Compound, Space group, Theory, Result
RhTi3, Pm-3n, r²SCAN, nearest-neighbour spacing d(Ti–Ti) 2.50 Å; nearest-neighbour Ti–Rh distance 2.80 Å
Ti5VC3, Cmmm, r²SCAN, nearest-neighbour V–C distance 2.04 Å; nearest-neighbour Ti–C distance 2.09 Å